Q: What does r²SCAN+U give for SrCo2O4 (P2_1/m)?
A: The rms displacement at 298 K (Sr, a) is 0.069 Å, the rms displacement at 298 K (Sr, b) is 0.066 Å, the rms displacement at 298 K (Sr, c) is 0.062 Å, the rms displacement at 298 K (Co, a) is 0.047 Å, the rms displacement at 298 K (Co, b) is 0.050 Å and the rms displacement at 298 K (Co, c) is 0.052 Å.

Q: What does r²SCAN give for Na2YbGeO4 (I-42m)?
A: The rms displacement at 298 K (Na, c) is 0.102 Å, the rms displacement at 298 K (Na, perpendicular to c) is 0.115 Å, the rms displacement at 298 K (Yb, c) is 0.103 Å, the rms displacement at 298 K (Yb, perpendicular to c) is 0.089 Å, the rms displacement at 298 K (Ge, c) is 0.083 Å and the rms displacement at 298 K (Ge, perpendicular to c) is 0.077 Å.

Task: estimate the r²SCAN result for CaHfV2O8 (I-4m2) (300 K).
Answer: frequency below which heat is carried in 100 nm grains (50%) 79 cm-1 and frequency below which heat is carried in 100 nm grains (90%) 285 cm-1

Task: estimate the HSE06 result for the N 1s core level of WC-type NbN (P-6m2) (remark: The crystal has few states at the Fermi level, so the lifted electron may raise that level in the supercell, and the energy with it. In r2SCAN such crystals' lines lay up to 0.8 eV above those with the electron taken out).
Answer: binding energy from the Fermi level 397.09 eV

Q: What does r²SCAN+rVV10 give for InGeTe3 (R-3)?
A: The vibrational free energy (50 K) is 20 meV/atom, the vibrational free energy (100 K) is 12 meV/atom, the vibrational free energy (200 K) is -17 meV/atom, the vibrational free energy (298 K) is -57 meV/atom, the vibrational free energy (600 K) is -225 meV/atom and the vibrational free energy (1000 K) is -508 meV/atom.

Q: What does HSE06 + spin-orbit coupling give for conduction electrons in yavapaiite-type BaGe(PO4)2 (C2/m)?
A: The highest power factor over relaxation time (300 K) is 6.4 ×10¹⁰ W/(m K² s), the highest power factor over relaxation time (600 K) is 19 ×10¹⁰ W/(m K² s) and the highest power factor over relaxation time (900 K) is 30 ×10¹⁰ W/(m K² s).

Q: What does HSE06 + spin-orbit coupling give for conduction electrons in ordered CuIn0.5Ga0.5Te2 (I-4)?
A: The highest power factor over relaxation time (300 K) is 9.5 ×10¹⁰ W/(m K² s), the highest power factor over relaxation time (600 K) is 32 ×10¹⁰ W/(m K² s) and the highest power factor over relaxation time (900 K) is 56 ×10¹⁰ W/(m K² s).

Q: What does HSE06 + spin-orbit coupling give for holes in SrTiSi2O7 (Cmcm)?
A: The Seebeck coefficient at 300 K (doping 1e+18 per cm³) is 658 μV/K, the Seebeck coefficient at 300 K (doping 1e+19 per cm³) is 459 μV/K, the Seebeck coefficient at 300 K (doping 1e+20 per cm³) is 261 μV/K and the Seebeck coefficient at 300 K (doping 1e+21 per cm³) is 75 μV/K.

Q: What does r²SCAN and HSE06 give for NpO2(IO3) (Pna2_1)?
A: The elastic constant (C11) is 124 GPa, the elastic constant (C12) is 3.8 GPa, the elastic constant (C13) is 7.1 GPa, the elastic constant (C22) is 38.3 GPa, the elastic constant (C23) is 36.3 GPa and the elastic constant (C33) is 58.7 GPa.

Q: What does r²SCAN + spin-orbit coupling give for conduction electrons in Sr3SeO6 (P2_1/c)?
A: The Seebeck coefficient at 300 K (doping 1e+18 per cm³) is -503 μV/K, the Seebeck coefficient at 300 K (doping 1e+19 per cm³) is -312 μV/K, the Seebeck coefficient at 300 K (doping 1e+20 per cm³) is -162 μV/K and the Seebeck coefficient at 300 K (doping 1e+21 per cm³) is -60 μV/K.

Task: estimate the r²SCAN+rVV10 and r²SCAN result for C5H12CuIN2S (P-1).
Answer: strongest infrared line 2130 cm-1, strongest infrared line's intensity 696 km/mol, total infrared intensity 1508 km/mol and highest polar longitudinal frequency 3158 cm-1

Q: What does r²SCAN+U give for Zn2FeAl3O8 (R-3m) (at 600 K)?
A: The lattice thermal conductivity is 11 W/(m K), the isotopically pure lattice thermal conductivity is 11 W/(m K), the lattice thermal conductivity in 100 nm grains is 7.2 W/(m K), the lattice thermal diffusivity is 2.8 mm²/s, the isochoric heat capacity is 3.85 MJ/(m³ K) and the heat capacity weighted anharmonic linewidth percent of frequency is 2.5.

Q: What does r²SCAN + spin-orbit coupling give for BaSn2O3 (Imma) (remark: The undoped crystal's own electrons and holes change the coefficient by 10 μV/K or more up to 10¹⁸ per cm³ at 900 K, and the second set's often at heavier doping and lower temperature too. Those values hang on the gap, and on giving electrons and holes the same relaxation time. r2SCAN usually makes a gap too narrow. HSE06 gives these bands a gap of 1.28 eV)?
A: The undoped conductivity over relaxation time (a, 600 K) is 0.0016 ×10¹⁸ per Ω m s, the undoped conductivity over relaxation time (a, 900 K) is 0.057 ×10¹⁸ per Ω m s, the undoped conductivity over relaxation time (b, 600 K) is 0.00068 ×10¹⁸ per Ω m s, the undoped conductivity over relaxation time (b, 900 K) is 0.025 ×10¹⁸ per Ω m s, the undoped conductivity over relaxation time (c, 600 K) is 0.00055 ×10¹⁸ per Ω m s and the undoped conductivity over relaxation time (c, 900 K) is 0.020 ×10¹⁸ per Ω m s.

Q: What does HSE06 + spin-orbit coupling give for holes in MgAl2S4 (R-3m)?
A: The Seebeck coefficient at 300 K (doping 1e+18 per cm³) is 625 μV/K, the Seebeck coefficient at 300 K (doping 1e+19 per cm³) is 429 μV/K, the Seebeck coefficient at 300 K (doping 1e+20 per cm³) is 246 μV/K and the Seebeck coefficient at 300 K (doping 1e+21 per cm³) is 82 μV/K.

Q: What does r²SCAN give for In4Sn3O12 (P1)?
A: The electron Frohlich coupling is 1.21, the electron polaron binding is 69 meV, the electron polaron mass is 0.25 m_e and the mean longitudinal polar phonon is 56 meV.

Task: estimate the r²SCAN+rVV10 and r²SCAN result for ordered InAs0.25P0.75 (Amm2).
Answer: elastic constant (C11) 119 GPa, elastic constant (C12) 31.2 GPa, elastic constant (C13) 54.0 GPa, elastic constant (C22) 119 GPa, elastic constant (C23) 54.2 GPa and elastic constant (C33) 95.7 GPa

Task: estimate the r²SCAN result for AlB2-type ZrB2 (P6/mmm) (300 K).
Answer: median free path (heat carriers) 280 nm, median speed (heat carriers) 5.3 km/s and median lifetime (heat carriers) 48 ps

Q: What does r²SCAN give for MgHfN2 (Pnma) (300 K)?
A: The median speed (heat carriers along the worst direction) is 2.5 km/s and the median lifetime (heat carriers along the worst direction) is 76 ps.

Task: estimate the r²SCAN + spin-orbit coupling result for holes in elpasolite Rb2NaAlF6 (Fm-3m) (remark: The holes are so heavy that they may hop rather than move in bands, which the calculation assumes).
Answer: Seebeck coefficient at 300 K (doping 1e+18 per cm³) 838 μV/K, Seebeck coefficient at 300 K (doping 1e+19 per cm³) 640 μV/K, Seebeck coefficient at 300 K (doping 1e+20 per cm³) 441 μV/K and Seebeck coefficient at 300 K (doping 1e+21 per cm³) 243 μV/K

Q: What does r²SCAN+U give for Li2CrVO4 (C2/m)?
A: The vibrational free energy (50 K) is 72 meV/atom, the vibrational free energy (100 K) is 71 meV/atom, the vibrational free energy (200 K) is 66 meV/atom, the vibrational free energy (298 K) is 54 meV/atom, the vibrational free energy (600 K) is -18 meV/atom and the vibrational free energy (1000 K) is -168 meV/atom.

Task: estimate the r²SCAN result for Sm2Be2GeO7 (P-42_1m) (remark: 4f levels left out).
Answer: energy above hull 0.0 meV/atom and density 6.12 g/cm³

Q: What does HSE06 give for GaCrF6 (R-3)?
A: The electronic permittivity is 2.35, the refractive index is 1.53, the birefringence is 0.014, the reflectance below the gap is 0.044 and the electronic polarisability is 6.87 Å³ per formula unit.

Task: estimate the r²SCAN and r²SCAN+rVV10 result for ordered ZnTe0.5Se0.5 (Cm).
Answer: largest Pockels coefficient 3.41 pm/V, largest n3r 66.0 pm/V and largest n3r over the permittivity along the field 6.62 pm/V

Q: What does r²SCAN + spin-orbit coupling give for holes in Bi4Ge3O12 (I-43d)?
A: The Seebeck coefficient at 600 K (doping 1e+18 per cm³) is 742 μV/K, the Seebeck coefficient at 600 K (doping 1e+19 per cm³) is 544 μV/K, the Seebeck coefficient at 600 K (doping 1e+20 per cm³) is 346 μV/K and the Seebeck coefficient at 600 K (doping 1e+21 per cm³) is 153 μV/K.